Relaxed structures from a DFT study of As on Ge's site at the Lomer edge dislocation in Ge (Fd-3m)

They can include metastable forms and reference structures, such as a clean host or a free molecule. Learned potentials proposed many of the starting structures, and made any amorphous part.

The defect in the dipole's cell (AsGe559, charge +1), relaxed in r2SCAN:
560
Lattice="19.962 -20.1924 -2.0262 19.9653 20.1924 1.9898 0 0 16.0607" pbc="T T T"
Ge 20.053 -18.037 -0.017
Ge 22.156 -16.591 -0.021
Ge 18.177 -16.549 -0.016
Ge 20.49 -12.271 -0.018
Ge 24.501 -12.271 -0.024
Ge 16.588 -12.21 -0.012
Ge 12.652 -12.09 -0.011
Ge 10.644 -10.76 -0.011
Ge 14.66 -10.769 -0.018
Ge 18.561 -10.792 -0.016
Ge 22.499 -10.82 -0.022
Ge 26.569 -10.847 -0.026
Ge 8.647 -6.772 -0.008
Ge 12.641 -6.77 -0.011
Ge 16.516 -6.609 -0.014
Ge 20.391 -6.492 -0.019
Ge 24.424 -6.451 -0.024
Ge 28.556 -6.307 -0.027
Ge 32.661 -6.307 -0.03
Ge 10.643 -5.474 -0.01
Ge 6.782 -5.265 -0.008
Ge 14.506 -5.264 -0.012
Ge 18.352 -5.058 -0.017
Ge 22.332 -5.034 -0.021
Ge 26.398 -4.956 -0.025
Ge 34.818 -4.957 -0.032
Ge 30.608 -4.776 -0.027
Ge 9.398 -1.311 -0.01
Ge 11.89 -1.312 -0.01
Ge 5.638 -0.823 -0.004
Ge 15.65 -0.821 -0.016
Ge 1.608 -0.748 -0.002
Ge 19.681 -0.748 -0.018
Ge 23.72 -0.696 -0.021
Ge 37.499 -0.695 -0.036
Ge 27.82 -0.555 -0.03
Ge 33.399 -0.555 -0.037
Ge 19.688 -19.445 1.99
Ge 22.337 -15.157 1.987
Ge 18.36 -15.132 1.991
Ge 20.397 -13.698 1.988
Ge 24.426 -13.737 1.984
Ge 16.522 -13.582 1.995
Ge 10.644 -9.426 1.998
Ge 14.658 -9.428 1.992
Ge 18.559 -9.398 1.992
Ge 22.499 -9.367 1.985
Ge 26.569 -9.342 1.982
Ge 30.608 -9.334 1.979
Ge 8.631 -8.104 1.998
Ge 12.656 -8.102 1.995
Ge 16.584 -7.983 1.991
Ge 20.487 -7.919 1.989
Ge 24.5 -7.918 1.984
Ge 28.582 -7.825 1.981
Ge 10.644 -4.174 1.998
Ge 6.871 -3.905 2
Ge 14.419 -3.904 1.996
Ge 18.168 -3.641 1.99
Ge 22.15 -3.6 1.986
Ge 26.266 -3.491 1.98
Ge 34.952 -3.491 1.974
Ge 30.609 -3.236 1.978
Ge 8.872 -2.598 1.998
Ge 12.416 -2.6 1.997
Ge 5.194 -2.22 2.003
Ge 16.095 -2.218 1.992
Ge 20.044 -2.155 1.99
Ge 24.065 -2.111 1.987
Ge 37.151 -2.111 1.972
Ge 28.239 -1.966 1.983
Ge 32.978 -1.966 1.976
Ge 8.276 1.971 2.001
Ge 13.013 1.971 1.994
Ge 4.109 2.112 2.005
Ge 17.181 2.112 1.99
Ge 21.2 2.155 1.988
Ge 25.147 2.218 1.987
Ge 36.072 2.219 1.977
Ge 28.825 2.6 1.988
Ge 32.393 2.597 1.988
Ge 10.643 3.241 1.998
Ge 6.305 3.496 2.001
Ge 14.983 3.496 1.994
Ge 19.095 3.602 1.99
Ge 23.075 3.642 1.988
Ge 26.823 3.904 1.988
Ge 34.393 3.904 1.984
Ge 30.61 4.156 1.99
Ge 8.62 7.828 1.999
Ge 12.671 7.828 1.996
Ge 16.752 7.921 1.993
Ge 20.764 7.921 1.988
Ge 24.665 7.982 1.985
Ge 28.603 8.101 1.983
Ge 10.645 9.336 1.998
Ge 14.683 9.345 1.995
Ge 18.753 9.371 1.991
Ge 22.692 9.401 1.985
Ge 26.593 9.422 1.979
Ge 24.738 13.583 1.984
Ge 16.831 13.74 1.993
Ge 20.862 13.701 1.989
Ge 22.9 15.134 1.987
Ge 18.921 15.159 1.99
Ge 20.053 -18.037 3.997
Ge 18.176 -16.55 3.997
Ge 22.156 -16.591 3.994
Ge 20.491 -12.27 3.997
Ge 24.501 -12.27 3.991
Ge 16.588 -12.21 4.001
Ge 12.657 -12.085 4.003
Ge 10.644 -10.764 4.005
Ge 14.663 -10.766 4.001
Ge 18.561 -10.792 3.999
Ge 22.5 -10.819 3.993
Ge 26.569 -10.846 3.99
Ge 8.647 -6.774 4.007
Ge 12.641 -6.773 4.003
Ge 16.514 -6.613 4.001
Ge 20.391 -6.492 3.995
Ge 24.425 -6.45 3.99
Ge 28.557 -6.305 3.988
Ge 32.661 -6.306 3.985
Ge 10.643 -5.475 4.005
Ge 6.783 -5.266 4.007
Ge 14.505 -5.266 4.003
Ge 18.35 -5.06 3.997
Ge 22.331 -5.034 3.994
Ge 26.398 -4.954 3.989
Ge 34.817 -4.954 3.982
Ge 30.608 -4.773 3.986
Ge 9.399 -1.311 4.005
Ge 11.89 -1.312 4.005
Ge 5.639 -0.823 4.011
Ge 15.649 -0.821 3.999
Ge 1.609 -0.748 4.013
Ge 19.68 -0.748 3.997
Ge 23.719 -0.695 3.994
Ge 37.499 -0.694 3.98
Ge 27.823 -0.555 3.992
Ge 33.395 -0.555 3.985
Ge 7.866 0.556 4.009
Ge 13.421 0.556 4.002
Ge 3.764 0.694 4.013
Ge 17.524 0.695 3.998
Ge 21.563 0.748 3.995
Ge 25.595 0.821 3.994
Ge 35.623 0.823 3.983
Ge 29.362 1.307 3.991
Ge 31.855 1.306 3.991
Ge 10.645 4.777 4.005
Ge 6.437 4.959 4.009
Ge 14.853 4.958 4.002
Ge 18.916 5.036 3.997
Ge 22.894 5.059 3.995
Ge 26.742 5.268 3.993
Ge 34.476 5.268 3.988
Ge 30.61 5.483 3.988
Ge 8.594 6.31 4.007
Ge 12.695 6.309 4.004
Ge 16.824 6.455 4.001
Ge 20.856 6.495 3.997
Ge 24.729 6.611 3.992
Ge 28.608 6.771 3.99
Ge 32.611 6.773 3.987
Ge 14.685 10.85 4.002
Ge 18.755 10.824 3.999
Ge 22.695 10.795 3.993
Ge 26.596 10.762 3.988
Ge 24.67 12.209 3.989
Ge 16.753 12.274 4.001
Ge 20.765 12.273 3.995
Ge 12.671 12.367 4.004
Ge 19.105 16.592 3.998
Ge 23.087 16.55 3.995
Ge 21.209 18.037 3.995
Ge 19.688 -19.445 6.004
Ge 22.337 -15.157 6.002
Ge 18.359 -15.132 6.005
Ge 20.397 -13.698 6.003
Ge 24.426 -13.737 5.999
Ge 16.522 -13.582 6.008
Ge 10.644 -9.426 6.012
Ge 14.658 -9.428 6.011
Ge 18.559 -9.398 6.007
Ge 22.499 -9.366 6.001
Ge 26.57 -9.341 5.997
Ge 30.608 -9.333 5.994
Ge 8.631 -8.104 6.015
Ge 12.656 -8.103 6.011
Ge 16.584 -7.982 6.01
Ge 20.487 -7.918 6.004
Ge 24.501 -7.916 5.999
Ge 28.582 -7.824 5.996
Ge 10.644 -4.174 6.012
Ge 6.871 -3.905 6.014
Ge 14.418 -3.904 6.01
Ge 18.167 -3.642 6.004
Ge 22.149 -3.601 6.001
Ge 26.265 -3.493 5.997
Ge 34.954 -3.494 5.991
Ge 30.609 -3.238 5.994
Ge 8.872 -2.598 6.013
Ge 12.416 -2.6 6.012
Ge 5.194 -2.22 6.018
Ge 16.094 -2.218 6.007
Ge 20.044 -2.156 6.004
Ge 24.065 -2.112 6.002
Ge 37.151 -2.111 5.987
Ge 28.237 -1.972 5.998
Ge 32.98 -1.972 5.991
Ge 8.276 1.971 6.016
Ge 13.013 1.971 6.009
Ge 4.109 2.112 6.02
Ge 17.181 2.112 6.005
Ge 21.2 2.155 6.002
Ge 25.149 2.219 6
Ge 36.069 2.221 5.989
Ge 28.833 2.603 5.994
Ge 32.385 2.601 5.994
Ge 10.643 3.241 6.013
Ge 6.305 3.497 6.016
Ge 14.983 3.496 6.009
Ge 19.095 3.602 6.005
Ge 23.076 3.642 6.002
Ge 26.828 3.902 5.996
Ge 34.389 3.903 5.993
Ge 30.61 4.17 5.994
Ge 8.62 7.829 6.014
Ge 12.671 7.828 6.012
Ge 16.752 7.922 6.008
Ge 20.763 7.922 6.003
Ge 24.664 7.982 5.998
Ge 28.597 8.106 5.996
Ge 10.645 9.337 6.013
Ge 14.682 9.346 6.01
Ge 18.752 9.372 6.007
Ge 22.692 9.401 6
Ge 26.59 9.425 5.998
Ge 24.74 13.579 5.998
Ge 16.83 13.742 6.007
Ge 20.862 13.7 6.004
Ge 22.902 15.131 6.001
Ge 18.921 15.159 6.005
Ge 20.053 -18.037 8.012
Ge 22.156 -16.591 8.009
Ge 18.177 -16.55 8.011
Ge 20.49 -12.27 8.011
Ge 24.501 -12.27 8.007
Ge 16.588 -12.21 8.014
Ge 12.652 -12.09 8.017
Ge 10.644 -10.761 8.022
Ge 14.66 -10.768 8.02
Ge 18.561 -10.792 8.014
Ge 22.5 -10.819 8.008
Ge 26.569 -10.846 8.005
Ge 8.647 -6.772 8.021
Ge 12.641 -6.77 8.018
Ge 16.516 -6.609 8.016
Ge 20.392 -6.491 8.011
Ge 24.426 -6.449 8.008
Ge 28.557 -6.305 8.004
Ge 32.66 -6.305 8.001
Ge 10.643 -5.474 8.02
Ge 6.782 -5.264 8.022
Ge 14.506 -5.264 8.018
Ge 18.352 -5.057 8.013
Ge 22.332 -5.033 8.01
Ge 26.399 -4.953 8.006
Ge 34.817 -4.954 8
Ge 30.608 -4.773 8.002
Ge 9.399 -1.311 8.02
Ge 11.89 -1.312 8.019
Ge 5.638 -0.823 8.026
Ge 15.649 -0.822 8.014
Ge 1.609 -0.748 8.028
Ge 19.68 -0.748 8.012
Ge 23.719 -0.695 8.009
Ge 37.499 -0.694 7.994
Ge 27.823 -0.555 8.004
Ge 33.395 -0.554 7.997
Ge 7.866 0.555 8.024
Ge 13.421 0.556 8.016
Ge 3.764 0.694 8.027
Ge 17.524 0.695 8.012
Ge 21.563 0.747 8.009
Ge 25.595 0.821 8.006
Ge 35.624 0.823 7.995
Ge 29.362 1.307 7.997
Ge 31.855 1.307 7.997
Ge 10.645 4.777 8.021
Ge 6.437 4.959 8.024
Ge 14.853 4.958 8.017
Ge 18.916 5.036 8.012
Ge 22.894 5.059 8.008
Ge 26.742 5.268 8.001
Ge 34.476 5.268 7.997
Ge 30.61 5.483 8
Ge 8.594 6.31 8.022
Ge 12.695 6.309 8.019
Ge 16.825 6.455 8.016
Ge 20.856 6.495 8.011
Ge 24.729 6.61 8.005
Ge 28.608 6.771 8.003
Ge 32.61 6.773 7.999
Ge 18.754 10.825 8.014
Ge 22.694 10.795 8.007
Ge 26.596 10.763 8.007
Ge 14.684 10.851 8.018
Ge 24.669 12.21 8.008
Ge 16.752 12.276 8.016
Ge 20.765 12.274 8.011
Ge 12.671 12.368 8.019
Ge 23.087 16.55 8.009
Ge 19.105 16.592 8.013
Ge 21.21 18.036 8.01
Ge 19.687 -19.445 10.019
Ge 22.336 -15.158 10.017
Ge 18.359 -15.133 10.02
Ge 20.397 -13.697 10.018
Ge 24.425 -13.737 10.014
Ge 16.527 -13.578 10.023
Ge 10.644 -9.421 10.026
Ge 14.661 -9.422 10.023
Ge 18.559 -9.397 10.022
Ge 22.499 -9.367 10.016
Ge 26.569 -9.342 10.013
Ge 30.608 -9.334 10.01
Ge 8.629 -8.1 10.029
Ge 12.657 -8.099 10.026
Ge 16.587 -7.978 10.023
Ge 20.488 -7.918 10.019
Ge 24.5 -7.918 10.014
Ge 28.582 -7.825 10.011
Ge 10.644 -4.173 10.027
Ge 6.871 -3.904 10.029
Ge 14.419 -3.903 10.026
Ge 18.168 -3.64 10.02
Ge 22.15 -3.6 10.017
Ge 26.266 -3.491 10.015
Ge 34.952 -3.491 10.009
Ge 30.609 -3.236 10.011
Ge 8.872 -2.598 10.028
Ge 12.416 -2.599 10.027
Ge 5.193 -2.219 10.033
Ge 16.095 -2.218 10.022
Ge 20.045 -2.155 10.02
Ge 24.065 -2.111 10.017
Ge 37.151 -2.11 10.002
Ge 28.239 -1.966 10.013
Ge 32.978 -1.965 10.006
Ge 8.276 1.971 10.031
Ge 13.013 1.971 10.024
Ge 4.108 2.112 10.035
Ge 17.181 2.112 10.02
Ge 21.2 2.155 10.017
Ge 25.147 2.218 10.012
Ge 36.072 2.219 10.002
Ge 28.825 2.6 10
Ge 32.393 2.597 10.001
Ge 10.643 3.241 10.028
Ge 6.305 3.497 10.031
Ge 14.983 3.496 10.024
Ge 19.095 3.602 10.02
Ge 23.075 3.642 10.016
Ge 26.823 3.904 10.005
Ge 34.394 3.904 10.001
Ge 30.61 4.155 9.999
Ge 8.62 7.829 10.029
Ge 12.671 7.828 10.027
Ge 16.752 7.921 10.023
Ge 20.764 7.922 10.018
Ge 24.664 7.982 10.011
Ge 28.603 8.101 10.01
Ge 10.645 9.337 10.028
Ge 14.682 9.346 10.025
Ge 18.752 9.372 10.022
Ge 22.692 9.402 10.015
Ge 26.592 9.422 10.017
Ge 24.738 13.584 10.013
Ge 16.83 13.743 10.025
Ge 20.862 13.701 10.019
Ge 22.9 15.134 10.016
Ge 18.921 15.16 10.02
Ge 20.044 -18.038 12.027
Ge 22.15 -16.591 12.024
Ge 18.167 -16.547 12.028
Ge 20.491 -12.27 12.027
Ge 24.501 -12.271 12.022
Ge 16.589 -12.209 12.031
Ge 12.659 -12.072 12.034
Ge 10.644 -10.754 12.035
Ge 14.668 -10.759 12.032
Ge 18.562 -10.791 12.03
Ge 22.5 -10.819 12.023
Ge 26.569 -10.847 12.02
Ge 8.647 -6.771 12.037
Ge 12.641 -6.769 12.033
Ge 16.517 -6.608 12.031
Ge 20.391 -6.491 12.026
Ge 24.424 -6.451 12.022
Ge 28.556 -6.307 12.019
Ge 32.661 -6.307 12.016
Ge 10.643 -5.473 12.035
Ge 6.782 -5.264 12.037
Ge 14.506 -5.264 12.033
Ge 18.352 -5.057 12.028
Ge 22.332 -5.034 12.025
Ge 26.398 -4.956 12.02
Ge 34.818 -4.957 12.014
Ge 30.608 -4.776 12.016
Ge 9.399 -1.311 12.036
Ge 11.89 -1.311 12.035
Ge 5.638 -0.822 12.041
Ge 15.65 -0.821 12.03
Ge 1.608 -0.748 12.043
Ge 19.681 -0.748 12.028
Ge 23.72 -0.696 12.025
Ge 37.499 -0.695 12.01
Ge 27.82 -0.555 12.027
Ge 33.399 -0.555 12.021
Ge 7.865 0.556 12.039
Ge 13.422 0.556 12.032
Ge 3.762 0.694 12.043
Ge 17.526 0.695 12.028
Ge 21.565 0.748 12.024
Ge 25.594 0.823 12.02
Ge 35.625 0.824 12.009
Ge 29.366 1.31 12.002
Ge 31.852 1.309 12.003
Ge 10.645 4.777 12.035
Ge 6.436 4.958 12.039
Ge 14.854 4.958 12.032
Ge 18.917 5.035 12.027
Ge 22.893 5.058 12.023
Ge 26.732 5.266 12.01
Ge 34.484 5.265 12.007
Ge 30.609 5.509 11.981
Ge 8.593 6.309 12.037
Ge 12.695 6.309 12.034
Ge 16.825 6.454 12.031
Ge 20.855 6.495 12.027
Ge 24.724 6.615 12.02
Ge 28.588 6.778 12.03
Ge 32.628 6.778 12.027
Ge 14.685 10.85 12.033
Ge 18.755 10.824 12.029
Ge 22.694 10.796 12.022
Ge 26.592 10.769 12.019
Ge 24.666 12.214 12.021
Ge 16.752 12.274 12.031
Ge 20.764 12.274 12.026
Ge 12.671 12.367 12.034
Ge 19.104 16.593 12.029
Ge 23.086 16.551 12.025
Ge 21.209 18.037 12.025
Ge 19.687 -19.445 14.036
Ge 22.336 -15.158 14.033
Ge 18.36 -15.133 14.037
Ge 20.397 -13.697 14.033
Ge 24.426 -13.737 14.029
Ge 16.527 -13.578 14.04
Ge 10.644 -9.421 14.045
Ge 14.661 -9.422 14.041
Ge 18.559 -9.397 14.038
Ge 22.499 -9.367 14.031
Ge 26.569 -9.342 14.028
Ge 30.608 -9.334 14.025
Ge 8.629 -8.1 14.044
Ge 12.658 -8.099 14.041
Ge 16.587 -7.978 14.039
Ge 20.488 -7.918 14.034
Ge 24.5 -7.918 14.029
Ge 28.582 -7.826 14.026
Ge 10.644 -4.173 14.043
Ge 6.871 -3.904 14.045
Ge 14.419 -3.903 14.041
Ge 18.168 -3.641 14.035
Ge 22.15 -3.601 14.032
Ge 26.264 -3.495 14.028
Ge 34.955 -3.496 14.022
Ge 30.61 -3.242 14.025
Ge 8.872 -2.598 14.043
Ge 12.416 -2.599 14.043
Ge 5.193 -2.219 14.048
Ge 16.095 -2.218 14.037
Ge 20.044 -2.155 14.035
Ge 24.065 -2.112 14.032
Ge 37.152 -2.112 14.018
Ge 28.239 -1.975 14.029
Ge 32.979 -1.975 14.022
Ge 8.274 1.971 14.046
Ge 13.015 1.971 14.04
Ge 17.186 2.112 14.036
Ge 21.21 2.155 14.032
Ge 25.163 2.216 14.03
Ge 36.057 2.217 14.02
Ge 28.818 2.583 14.025
Ge 32.4 2.582 14.025
Ge 10.643 3.241 14.043
Ge 6.302 3.496 14.046
Ge 14.985 3.496 14.04
Ge 19.101 3.602 14.035
Ge 23.086 3.644 14.033
Ge 26.827 3.924 14.027
Ge 34.391 3.922 14.024
As 30.609 4.182 14.024
Ge 8.62 7.828 14.045
Ge 12.671 7.828 14.042
Ge 16.752 7.921 14.038
Ge 20.763 7.922 14.033
Ge 24.663 7.983 14.029
Ge 28.595 8.12 14.027
Ge 10.645 9.336 14.043
Ge 14.682 9.345 14.04
Ge 18.752 9.372 14.037
Ge 22.69 9.403 14.03
Ge 26.584 9.432 14.028
Ge 24.738 13.584 14.029
Ge 16.831 13.741 14.039
Ge 20.862 13.701 14.034
Ge 22.9 15.134 14.032
Ge 18.921 15.159 14.035
Ge 4.104 2.112 14.051
Ge 13.422 0.556 16.047
Ge 17.525 0.695 16.044
Ge 21.565 0.748 16.041
Ge 25.594 0.822 16.041
Ge 35.625 0.823 16.03
Ge 29.365 1.31 16.047
Ge 31.852 1.309 16.046
Ge 14.854 4.958 16.047
Ge 18.917 5.035 16.043
Ge 22.894 5.058 16.041
Ge 26.733 5.266 16.044
Ge 34.484 5.266 16.039
Ge 12.695 6.309 16.049
Ge 16.825 6.454 16.046
Ge 20.855 6.495 16.042
Ge 24.724 6.614 16.037
Ge 28.59 6.777 16.023
Ge 32.628 6.778 16.02
Ge 14.685 10.85 16.048
Ge 18.755 10.824 16.045
Ge 22.694 10.796 16.038
Ge 26.592 10.769 16.037
Ge 24.666 12.214 16.037
Ge 16.753 12.274 16.046
Ge 20.764 12.274 16.041
Ge 12.671 12.366 16.049
Ge 19.105 16.592 16.044
Ge 23.086 16.551 16.041
Ge 21.209 18.037 16.041
Ge 7.865 0.555 16.054
Ge 3.762 0.694 16.058
Ge 10.645 4.777 16.051
Ge 6.436 4.958 16.054
Ge 30.61 5.506 16.067
Ge 8.593 6.309 16.052
